First-principles data

Crystal; Space group; System; Method; Remark; Result
beta-quartz silicon(IV) oxide; -; +2.4% uniaxial strain along [0001]; r²SCAN; -; "strain energy per atom 2.659 meV atom⁻¹; uniaxial normal stress (compression negative) 2.688 GPa"
AgCo5Cu; I4mm; -; SevenNet-0 (machine-learned potential); -; bulk modulus B0 179 GPa
Cd2HgMgTe4; P3m1; P3m1 order with 30% unlike pairs; HSE06; -; configurational energy relative to the ordered P3m1 structure containing 20% unlike pairs -0.484 meV atom⁻¹
CN2Nb3W; Imm2; -; PBEsol; -; volume per atom 11.6 A^3/atom
HfO4V; I41md; +1.5% uniaxial strain along [100]; r²SCAN; -; volume per atom 11.2 A^3/atom
Li4S4Ti; I-42m; -; r²SCAN; -; bulk modulus B0 27 GPa
SrAgAl3Ga3; P4mm; -; r²SCAN; doubtful; near-Fermi-level density of states (DOS, window half-width ≈ 0.2 eV) 0.224 states/eV per atom
Mo6Ta2W; C2/m; +2% uniaxial strain along [001], other dimensions held; PBEsol; -; "near-Fermi-level density of states (DOS, window half-width ≈ 0.2 eV) 0.499 states/eV per atom; strain energy per atom 8.325 meV atom⁻¹; uniaxial normal stress (compression negative) 8.216 GPa"
Cl10CsP2Rb3; Pmm2; -; r²SCAN; -; "arithmetic mean of the Voigt and Reuss shear moduli 7.12 GPa; Young's modulus E in the Hill approximation 17.98 GPa; Poisson's ratio (Voigt–Reuss–Hill average) 0.263; isotropic aggregate VP 2.882 km/s; transverse wave speed cT in a polycrystalline solid 1.634 km/s"
Na2CeN2; P-3m1; -; PBEsol; -; directionally averaged hole effective mass (harmonic mean) 1.363 mₑ
BeMgS4Zn2; I-42m; -; HSE06; -; ΔHf -1.13 eV atom⁻¹
ordered In0.25Al0.75N; Pm; +1% biaxial strain in the (001) plane; PBEsol; -; "strain energy per atom 2.384 meV atom⁻¹; average in-plane stress (tensile positive) 3.395 GPa"
MoSnV2; Ama2; -; r²SCAN; -; calculated E_gap 0.00 eV
Ag2Au5Fe; I4/mmm; -; HSE06; doubtful: it includes the strain energy of another functional's geometry; ΔHf -0.04 eV atom⁻¹
AgCl3K; C2/c; -; HSE06; -; calculated E_gap 0.00 eV
silicon ditelluride; I4/mcm; at 3 GPa; r²SCAN; -; volume per atom 25.2 A^3/atom
CeMgNi2P2; P-3m1; -; PBEsol+U; -; calculated E_gap 0.00 eV
yavapaiite-type GeO8P2Sr; C2/m; -; DD-r2SCANH; -; calculated E_gap 8.55 eV
Ga4Al3N3As4; Imm2; +3% biaxial strain in the (010) plane, other dimensions held; PET-OMat-S (machine-learned potential); -; "strain energy per atom 19.71 meV atom⁻¹; average in-plane stress (tensile positive) 5.604 GPa"
Ag3F7Ti; R3m; -; revTPSS; -; optical transition energy (median) 6.719 eV
B2BaO6Sc; R-3; +2% uniaxial strain along [1-100]; SCAN; -; calculated E_gap 0.00 eV
Al2Co2IrMn2Pt; P-4m2; -; WC; -; "near-Fermi-level density of states (DOS, window half-width ≈ 0.2 eV) 0.360 states/eV per atom; spin polarization ratio near the Fermi energy 92.58 %; highest spin moment of any atom 3.161 μB"
Cu3Au-type Cu3Pt; -; +1.5% uniaxial strain along [110]; rVV10; doubtful; avg. Fermi velocity vF 5.123 10⁵ m/s
Ag5Au2; I4/mmm; -; rMS-RPBEl; -; volume per atom 17.2 A^3/atom